First-principles data

O dangling bond (backed by one Si) with added OH near the interface of SiO2 on Si0.75Ge0.25(001) strained to Si, 5.4 Å into the amorphous SiO2 from interface 1 by r2SCAN (remark: one site in one model; the site was built around H, so may be tight; a lower structure may be missing; not checked against measurements) => Eb(OH) relative to the isolated OH radical, Eb > 0 if bound, EF = EV of Si0.75Ge0.25 1.49 eV, OH binding energy vs. the free radical, positive when bound, EF at Si0.75Ge0.25 mid-gap 1.20 eV, Eb (positive = bound) vs. free OH radical, EF = E_CBM of Si0.75Ge0.25 0.92 eV
CF3CO adsorbed on the Ir(111) surface precovered with 5.8 × 10^14 O atoms/cm², 1.03 nm² cell by rev-vdW-DF2 (remark: this method missed its lab check on clean surfaces) => ΔEf [H2O(g)/CH4(g)/HF(g)/H2(g) reference] 3.88 eV, ΔE_ads relative to the clean surface (positive = weaker adsorption) 0.24 eV
gaseous TeH(NEt2)⁻, doublet, in loosely held pieces, anion of: (diethylamido)hydridotellurium by ωB97X-D3(BJ) => minimum interatomic separation between Te and H 1.663 angstrom, tellurium–nitrogen distance 4.562 angstrom
Ga7AlAs8 (space group F-43m), carbon dopant on an arsenic site, an ordered alloy, on the 16e site with 1 Al + 3 Ga neighbours at a mean 2.45 Å, in the growth that favours it most, with chemical potentials relative to the elements of 0 eV for C and -0.86 eV for As by r²SCAN with HSE06 band edges (remark: not checked against measurements) => defect formation energy ΔHD,q (q = -1, EF = EV) 2.11 eV, defect formation enthalpy with the Fermi energy at midgap 1.37 eV
4H-SiC, interstitial arsenic, 4H polytype, charge +5, no free-carrier scattering, 1e20 defects/cm³ by HSE06 (partly with r²SCAN force constants) + T-matrix and Boltzmann transport (remark: the same calculation in r2SCAN missed its lab check on dopants that give free carriers; the defect's scattering is probably a little low; from a small supercell, whose images affect the defect strongly) => ⟨τph-def⁻¹⟩ at 2 THz (IFC perturbation only) 0.12 ns⁻¹, ⟨τph-def⁻¹⟩ at 3 THz (IFC perturbation only) 0.77 ns⁻¹, ⟨τph-def⁻¹⟩ at 4 THz (IFC perturbation only) 3.1 ns⁻¹, ⟨τph-def⁻¹⟩ at 6 THz (IFC perturbation only) 26 ns⁻¹, ⟨τph-def⁻¹⟩ at 8 THz (IFC perturbation only) 180 ns⁻¹, ⟨τph-def⁻¹⟩ at 12 THz (IFC perturbation only) 260 ns⁻¹
V_O–NH complex near the a-SiO2/β-Ga2O3(-201) interface, 1.0 Å into the β-Ga2O3 from interface 1 by HSE06 (remark: one site in one model; the passivant doesn't stay bonded at the defect) => total spin magnetisation in charge state +2 0.00 μ_B
Pd2Si (space group P-62m), Fe2P-type structure, in tension along [0001], other stresses relaxed by r2SCAN (remark: past the first instability in r2SCAN) => shortest Pd–Si bond length at peak stress among bonds present in the unstrained crystal 2.23 angstrom, maximum Pd–Si bond length at peak stress (bonds as defined in the unstrained crystal) 3.09 angstrom, minimum Pd–Pd distance at maximum stress among atoms that are neighbors in the unstrained crystal 3.23 angstrom, longest Pd–Pd bond length at peak stress (bonds as defined in the unstrained crystal) 3.24 angstrom
bare CoSi2(111), ending in a Si-Co-Si trilayer, ordered monolayer of the thiol C18H38S (R-SH → RS* + ½ H2, R = octadecyl), 5.47 molecules per nm², 2 per cell by rev-vdW-DF2 (remark: this kind of calculation missed its lab check; such tilts were far too large) => average angle between the molecular tails and the surface normal 36.5 degrees
amorphous In-Ga-Zn oxide (In:Ga:Zn = 5:1:3), In atom (bonded to 5 O; 3.36 Å from the defect) at an O vacancy with one H 2.5 Å away (charge -1; as H on metal; the missing O was bonded to 3 In and 1 Zn; the metals nearest to the vacant site are In at 1.6 Å, In at 1.8 Å, Zn at 2.7 Å, In at 2.7 Å and In at 3.3 Å) by LAK on r²SCAN geometries (remark: such values missed their lab check, which had only other elements; a learned potential made the glass; metals trap two of the electrons, and in HSE06 such forms are almost never as stable as charge +1) => C_Q(¹¹⁵In) -181 MHz
MgO, magnesium vacancy paired with a scandium dopant on a magnesium site, charge -1, atom: O with 4 Mg at 2.00 to 2.11 Å and 1 Sc at 2.03 Å, 2.0 Å from the defect by r2SCAN => ground-state Bader charge of O -1.55 e, change in O Bader charge relative to the perfect crystal 0.12 e
In-doped layered hexagonal GaN (16.7% of cation sites, layers held flat), clamped to the wurtzite phase's (0001) plane at +1% biaxial strain, one quasi-random Ga40In8N48 cell by LDA (remark: not checked against measurements) => a 3.243 angstrom, unit-cell dimension along the c axis 5.026 angstrom
amorphous Ga-Zn-O with Ga:Zn = 1:1, Zn atom (bonded to 4 O; 3.76 Å from the defect) at an O vacancy (charge +2; the missing O was bonded to 1 Ga and 2 Zn; nearest metals Zn at 1.9 Å, Ga at 2.4 Å, Zn at 2.4 Å, Ga at 2.7 Å and Zn at 2.8 Å) by HSE06 on r²SCAN geometries (remark: such values missed their lab check; a learned potential made the glass; the sign means little, as η is near 1) => electric quadrupole interaction constant C_Q(⁶⁷Zn) -21.3 MHz
polar orthorhombic (Pca21) Hf0.5Zr0.5O2 with Al on 3.12% of the cation sites and P on 3.12% of the cation sites, stress-free, one quasi-random Hf15Zr15AlPO64 cell, uniform polarization reversal through the tetragonal structure by HSE06 on r²SCAN+rVV10 geometries (remark: not checked against measurements; the tetragonal structure is distorted) => switching barrier Eb 52.6 meV per formula unit
CuBr bulk (space group F-43m), etch reaction CuBr(s) + pyridine(g) → CuBr(py)(g) (py = pyridine) by ωB97M-V//r²SCAN+rVV10 (remark: only r2SCAN+rVV10 has a lab check's verdict) => overall energy of reaction per atom etched 0.52 eV
fluorinated m-HfO2(-111) at a coverage of 18.3 F atoms nm⁻², surface Hf atom (bonded to 3 O, 4 F and H; 2.1 Å below the adsorbate-free surface's top heavy atom) beside intact adsorbed SiH2(NHtBu)2, coverage 0.76 per nm² by r²SCAN ΔSCF on r²SCAN+rVV10 geometries (remark: its lab check passed, but had no case like this; the surface is metastable, as it has a lower form; its calibration, in a metal, may not carry over; a bond of the surface opens; less sure, as electrons probably drifted into a level that the hole pulls down; less sure for a transition metal in a compound) => Hf 4f7/2 core-level binding energy (CLBE, from the surface's pre-adsorption vacuum level, aligned to one measured peak) 24.30 eV
hydrogen atom adsorbed on the (0001) surface of titanium, 1.9 H atoms/nm², most stable site by BEEF-vdW on rescaled rev-vdW-DF2 geometries (remark: the same calculation in rev-vdW-DF2 missed its lab check on pure metals; magnetic, but relaxed without spin) => ΔE_H = E(H*) − E(*) − ½ E(H2, gas) -0.98 eV
unsupported (010) nanosheet comprising 6 cationic layers of orthorhombic Pbcn-Hf0.5Zr0.5O2, indexed on a 4.9 × 5.7 × 5.2 Å cell, Hf and Zr in alternate planes, with 2 H2O taken up on each face per 26 Å² cell by one-shot HSE06 on r²SCAN+rVV10 orbitals and geometries (remark: the same calculation in r2SCAN+rVV10 missed its lab check; the bare film is only metastable; it may have no barrier to the lower form; only metastable) => ΔE_ads per H2O vs. the bare slab (exothermic if negative) -1.081 eV
gas-phase oxidative addition Ru(dmbd)(CO)2 + GeH4 → RuH(GeH3)(dmbd)(CO)2, dmbd: 2,3-dimethylbutadiene by PBE0-D3(BJ)//ωB97X-D3(BJ) (remark: the same calculation in ωB97M-V missed its lab check on transition metals' reaction enthalpies; the bond is only partly broken in the product) => enthalpy change of the reaction at 298 K -110.3 kJ/mol
C (space group Fd-3m), oxygen at a substitutional site paired with germanium at a substitutional site, charge +1, spin 1/2, about Cs symmetry, nucleus: Ge with 1 O at 1.77 Å and 3 C at 1.77 to 1.78 Å, part of the defect, 2.73 Å from the atom with the most spin by r²SCAN on HSE06 geometries => ⁷³Ge quadrupolar coupling constant -154 MHz, local spin population from Voronoi analysis 0.008 electrons
α-cristobalite SiO2(101) surface with 2.4 OSi(CH3)3 and 2.4 OH groups per nm², N atom (in a molecule with no bond to the surface; bonded to 2 C and Si; one of 3 alike) of intact adsorbed SiH(NMe2)3, coverage 0.61 per nm² by HSE06 ΔSCF on r²SCAN+rVV10 geometries (remark: not checked against measurements; one of several forms of this termination) => N 1s core-level shift (CLS) referenced to N with 2 C and one Si as bonded neighbors in the free tris(dimethylamino)silane (3DMAS) molecule -0.31 eV
Hf0.5Zr0.5O2 on Si(001) with an interfacial SiO2 layer, Zr atom (bonded to 6 O at 1.96 to 2.17 Å; 2.6 Å from the defect's centre; 0.2 Å into the amorphous SiO2 from the SiO2/Hf0.5Zr0.5O2 interface nearest the channel's lower face) at an O vacancy (charge 0; 0.8 Å into the amorphous SiO2 from the SiO2/Hf0.5Zr0.5O2 interface nearest the channel's lower face) in a stack by PBEsol ΔSCF on HSE06 geometries (remark: atoms' shifts narrowly missed their lab check; one small model of the interface; atoms move off their sites; a final state kept from drawing electrons into an empty level; includes this model's interface dipole) => Zr 3d binding energy shift relative to the average inside the defect-free amorphous Hf0.5Zr0.5O2 0.06 eV, initial-state contribution to the Zr 3d core-level shift relative to the mean line position inside defect-free amorphous Hf0.5Zr0.5O2 -0.11 eV, screening contribution to the Zr 3d binding-energy shift with respect to the average inside the a-Hf0.5Zr0.5O2 without the defect 0.17 eV
Au (space group Fm-3m), free-standing 1.19 nm thick (111) film, 5 atomic layers, with 6.8 F atoms/nm² adsorbed in an ordered layer on the top face by r2SCAN (remark: not checked against measurements) => E_ads per F atom (vs. ½ F2, negative = exothermic, ZPE excluded) -1.80 eV
AlN, interstitial hydrogen paired with a calcium dopant on an aluminum site, net spin 1 μB at charge +1 and 0 μB at charge 0 by DD-r²SCAN (remark: from an extrapolated curve; such barriers missed their lab check, and real ones can be far lower) => classical hole capture barrier at charge 0 from the configuration coordinate diagram 0.01 eV
beta-Si3N4 (space group P63/m), Ta on Si's site, with the pure elements as reservoirs by HSE06 (remark: a hybrid suits this metal reservoir poorly; not checked against measurements) => defect formation enthalpy with the Fermi energy at midgap 2.61 eV, equilibrium charge state for a mid-gap Fermi level 1 e, defect formation energy ΔHD,q (q = +1, EF = EV) -0.27 eV, defect formation energy ΔHD,q (q = 0, EF = EV) 2.81 eV, defect formation energy ΔHD,q (q = -1, EF = EV) 7.11 eV, defect formation energy ΔHD,q (q = -3, EF = EV) 16.85 eV